Computed values

Within PBE0-D3(BJ)//ωB97X-D3(BJ), gaseous Ni(CH3C(O)CHC(CH2)O)(acac) (acac: acetylacetonate) (remark: a ground state's spin is unsure) is found to have an energy of the doublet relative to the quartet of 6.7 kJ/mol.
Within ωB97M-V//ωB97X-D3(BJ), gaseous RhCl2 (remark: the doublet is spin-contaminated, so the true gap may be twice this) is found to have an energy of the doublet relative to the quartet of 49.8 kJ/mol.